When BaCoO2 [P3121] (bands: r2scan) is calculated with constrained RPA (on r2SCAN's bands without spin), the on-site Coulomb repulsion U in the frontier d bands from constrained RPA is 4.8 eV, the JH (cRPA, frontier d bands) is 0.49 eV, the U/W (cRPA, frontier d bands) is 2.00 and the ratio of the intersite electron-transfer energy cost to the hopping-induced orbital broadening is 2.53. We ran constrained RPA (on r2SCAN's bands without spin) on Ca3Fe2O5Br2 [I4/mmm] (bands: r2scan) and found that its on-site Coulomb repulsion U in the frontier d bands from constrained RPA is 4.0 eV, its JH (cRPA, frontier d bands) is 0.44 eV, its U/W (cRPA, frontier d bands) is 0.73 and its ratio of the intersite electron-transfer energy cost to the hopping-induced orbital broadening is 1.54. When monoclinic copper(II) fluoride is calculated with constrained RPA (on PBEsol's bands without spin), the on-site Coulomb repulsion U in the frontier d bands from constrained RPA is 1.6 eV, the U/W (cRPA, frontier d bands) is 1.12 and the ratio of the intersite electron-transfer energy cost to the hopping-induced orbital broadening is 1.31. We ran constrained RPA (on r2SCAN's bands without spin) on TiMgSCl3 [Pc] (bands: r2scan) and found that its on-site Coulomb repulsion U in the frontier d bands from constrained RPA is 3.1 eV, its JH (cRPA, frontier d bands) is 0.34 eV, its U/W (cRPA, frontier d bands) is 2.54 and its ratio of the intersite electron-transfer energy cost to the hopping-induced orbital broadening is 1.43. When Cu(NO3)2 [C2/c] is calculated with constrained RPA (on PBEsol's bands without spin), the on-site Coulomb repulsion U in the frontier d bands from constrained RPA is 3.6 eV, the U/W (cRPA, frontier d bands) is 2.82 and the ratio of the intersite electron-transfer energy cost to the hopping-induced orbital broadening is 2.98. We ran constrained RPA (on r2SCAN's bands without spin) on VMoO5 (vanadyl molybdate) [P4/n] (bands: r2scan) and found that its on-site Coulomb repulsion U in the frontier d bands from constrained RPA is 1.7 eV, its U/W (cRPA, frontier d bands) is 2.37 and its ratio of the intersite electron-transfer energy cost to the hopping-induced orbital broadening is 2.35. When perovskite KCuF3 [I4/mcm] (bands: r2scan) is calculated with constrained RPA (on r2SCAN's bands without spin), the on-site Coulomb repulsion U in the frontier d bands from constrained RPA is 8.9 eV, the JH (cRPA, frontier d bands) is 0.64 eV, the U/W (cRPA, frontier d bands) is 3.17 and the ratio of the intersite electron-transfer energy cost to the hopping-induced orbital broadening is 4.48. When Cs2CoF6 (cesium hexafluorocobaltate(IV)) [Fm-3m] (bands: r2scan) is calculated with constrained RPA (on r2SCAN's bands without spin), the on-site Coulomb repulsion U in the frontier d bands from constrained RPA is 5.8 eV, the JH (cRPA, frontier d bands) is 0.40 eV, the U/W (cRPA, frontier d bands) is 1.90 and the ratio of the intersite electron-transfer energy cost to the hopping-induced orbital broadening is 30.21. We ran constrained RPA (on r2SCAN's bands without spin) on VOF2 (vanadium oxydifluoride) [P4mm] (bands: r2scan) and found that its on-site Coulomb repulsion U in the frontier d bands from constrained RPA is 6.1 eV, its JH (cRPA, frontier d bands) is 0.44 eV, its U/W (cRPA, frontier d bands) is 1.07 and its ratio of the intersite electron-transfer energy cost to the hopping-induced orbital broadening is 3.78. When MoBr2Cl [Fddd] (bands: r2scan) is calculated with constrained RPA (on r2SCAN's bands without spin), the on-site Coulomb repulsion U in the frontier d bands from constrained RPA is 3.0 eV, the JH (cRPA, frontier d bands) is 0.31 eV, the U/W (cRPA, frontier d bands) is 2.57 and the ratio of the intersite electron-transfer energy cost to the hopping-induced orbital broadening is 2.90. We ran constrained RPA (on PBEsol's bands without spin) on tetragonal spinel Cu2GeO4 and found that its on-site Coulomb repulsion U in the frontier d bands from constrained RPA is 2.6 eV, its U/W (cRPA, frontier d bands) is 2.08 and its ratio of the intersite electron-transfer energy cost to the hopping-induced orbital broadening is 2.13. We ran constrained RPA (on r2SCAN's bands without spin) on Ru2SrO6 [P-31m] (bands: r2scan) and found that its on-site Coulomb repulsion U in the frontier d bands from constrained RPA is 3.0 eV, its JH (cRPA, frontier d bands) is 0.25 eV, its U/W (cRPA, frontier d bands) is 1.29 and its ratio of the intersite electron-transfer energy cost to the hopping-induced orbital broadening is 1.53. When double perovskite TiCoDy2O6 (bands: r2scan) is calculated with constrained RPA (on r2SCAN's bands without spin), the on-site Coulomb repulsion U in the frontier d bands from constrained RPA is 3.6 eV, the JH (cRPA, frontier d bands) is 0.49 eV, the U/W (cRPA, frontier d bands) is 1.45 and the ratio of the intersite electron-transfer energy cost to the hopping-induced orbital broadening is 2.49.